NbPd2 (Immm, No. 71) (-2% (100) biaxial strain) was studied in r²SCAN, where its N(E) within ~0.2 eV of E_F equals 0.578 states/eV per atom, its ⟨v_F⟩ equals 5.339 10⁵ m/s, its E_strained − E_unstrained equals 13.29 meV per atom and its mean in-plane normal stress in the tension-positive convention equals -6.563 GPa.